First-principles data

1. 4H-SiC [P63mc, #186], (V_C–B_C) defect complex, 4H polytype, charge 0, spin 1/2, on the quasi-cubic site of C and the quasi-cubic site of C, about C1 symmetry, nucleus: C with 4 Si at 1.86 to 1.90 Å, 1.86 Å from the atom with the most spin: r²SCAN on HSE06 geometries (remark: in a test radical the isotropic part was over 25% off the all-electron value) isotropic ¹³C hyperfine coupling a 23.0 MHz, axial ¹³C hyperfine coupling b (A∥ = a + 2b) 3.02 MHz
2. C [Fd-3m, #227], F_C center, charge -1, spin 1, about C3v symmetry, nucleus: C with 4 C at 1.54 to 1.55 Å, 2.51 Å from the atom with the most spin, mean of 3 alike: PBEsol on HSE06 geometries isotropic ¹³C hyperfine coupling a 7.34 MHz, axial ¹³C hyperfine coupling b (A∥ = a + 2b) -0.66 MHz, net spin on the atom (in its Voronoi cell) 0.013 electrons